crystal & symmetry & case & method & remark & result \\
\hline
wurtzite AlN & P63mc & Bi on Al's site, charge +2, no free-carrier scattering, 1e20 defects/cm³, averaged over directions & HSE06 (partly with r²SCAN force constants) + T-matrix and Boltzmann transport & the same calculation in r2SCAN missed its lab check on dopants that give free carriers; the defect's scattering is probably a little low; from a small supercell, whose images affect the defect strongly & reduction in lattice thermal conductivity at room temperature 69 %; additional thermal resistivity at room temperature 6.6 m K/kW \\
the gas-phase dissociative ionization e⁻ + N2H → N2⁺ + H + 2 e⁻ & - & parent molecule: diazenyl radical & PBE0-D3(BJ)//ωB97X-D3(BJ) & not checked against measurements; the neutral has a lower form & thermochemical threshold E$_{th}$(0 K) 15.63 eV \\
CH$_{3}$NH$_{2}$ on the (321) surface of molybdenum & - & - & RPBE//rev-vdW-DF2 & the same calculation in rev-vdW-DF2 missed its lab check & adsorbate binding energy (negative = attractive) -0.78 eV; formation energy relative to CH$_{4}$(g), NH$_{3}$(g) and H$_{2}$(g) 0.38 eV \\
amorphous-state AlOF & - & reaction Al* + F* + Si(CH3)3(OCH3)(g) → Al(OCH3)* + SiF(CH3)3(g) at a top Al atom (originally bonded to 4 F and 2 O), in a rebuilt form of the surface, 1.39 nm² cell & r²SCAN+rVV10 & not checked against measurements; one site of one small amorphous model & ΔE of ligand uptake -0.46 eV \\
first intermediate in the aqueous cleavage of the Ti-N bond of Ti(OOH)(OH)2-NHTi(OH)3 (a cluster model of titanium nitride in peroxide) by H3PO4 & - & 3 further explicit waters, etchant at 1 mol/L, a path on which the metal first binds the new group; at this point: with the bond whole and a new group other than water on the metal & B3LYP-D4/C-PCM & - & Ti–N distance to the leaving group 2.165 Å \\
a-InGaO (In:Ga = 3:1) & - & O atom (bonded to 3 In at 2.07 to 2.15 Å), defect-free, quenched sample 4 & LAK on r²SCAN geometries & such values missed their lab check; a learned potential made the glass & electric quadrupole coupling constant C_Q of the O-17 nucleus 4.71 MHz \\
amorphous Si$_{3}$N$_{4}$ with 4.3×10¹⁴ cm⁻² NH$_{2}$ and 4.3×10¹⁴ cm⁻² NH & - & reaction Ru(tmm)(CO)3 → Ru(tmm)(CO)2* + CO (Ru(tmm)(CO)3 = tricarbonyl(trimethylenemethane)ruthenium) at a full inhibitor layer of HCOOH (bound by HCOOH + NH2* → CHO2* + NH3; 4.3 per nm²), less one molecule per cell,, 1.16 nm² cell & optB88-vdW//r²SCAN+rVV10 & not checked against measurements; an unconfirmed saddle; its edge-sharing tetrahedra may be unusually reactive; one patch of a glass that a learned potential made; the slab has a lower form & ΔE$_{TS}$ (vs. separated reactants) 0.77 eV; E$_{a}$ from the adsorbed state 1.56 eV; shift of the transition-state energy by the inhibitor, inhibited less uninhibited surface, each at its best site 0.06 eV \\
aqueous species Cu(C$_{6}$H$_{5}$O$_{7}$)(H$_{2}$O)²⁻ & - & roughly tetrahedral, singlet, ligand bound by 1 alcohol OH and 2 carboxyl O, protonated at coordinated alcohol O; ligand, in any protonation state: citrate & ωB97M-V/SMD//B3LYP-D4 with no outer waters & - & IAO partial charge of Cu 0.73 e; intrinsic atomic orbital charge on the citrate ligand -2.82 e; intrinsic atomic orbital (IAO) charge of the aqua ligand 0.09 e; most positive H atomic charge (IAO) 0.436 e \\